First-principles data

With SCAN, we obtain for In₂N₃Y (space group Immm, no. 71) a calculated minimum direct energy gap of 1.046 eV.
Calculations on Pt₂S₂Se₄Sn (space group C2, no. 5) with r2SCAN+D3(BJ) yield a calculated Eg of 0.94 eV.
Calculations on the (100) surface of rutile VO2 (space group P42/mnm) (9.2 Å film) with PET-OMat-S (machine-learned potential) yield a surface formation energy of 1.02 J/m^2.
With r2SCAN, we obtain for the (11-20) surface of Mg3SSe2 (space group P3m1) (6.2 Å film) a surface formation energy of 0.60 J/m^2.
With PBEsol, we obtain for the Al₄Ga(001) surface (space group C2/m, no. 12) (d_slab = 18.2 Å) a surface formation energy of 1.05 J/m^2.
With WC, we obtain for the 2H-AlCuO₂(112̄0) surface (d_slab = 7.1 Å) an electron affinity χ of 3.28 eV.
With PET-OMAD-S (machine-learned potential), we obtain for LiAgCl2 (space group P4/mmm) a softest optical mode frequency at q = 0 (negative if unstable) of 43.61 cm^-1.
With revPBE, we obtain for a two-dimensional (2D) nanosheet of Ge₂S₅Se₃Sn₂ (remark: doubtful) an ionization potential of 5.80 eV.
Calculations on InO₃W (space group Pm3̄m, no. 221) with PBEsol yield an elastic Debye temperature θD of 463.4 K.
With rVV10, we obtain for the Sn(0001) surface (space group P6₃/mmc, no. 194) (H-capped slab of thickness 7.7 Å) an ionization potential of 4.85 eV.
Calculations on InLi₅Tl (space group R3m, no. 160) with LDA yield a length of lattice vector a of 4.559 Å and a c lattice constant of 19.78 Å.
Calculations on the (010) surface of AlNbO4 (space group Pbcn) (16.9 Å film) with r2SCAN yield an electron affinity χ of 3.97 eV.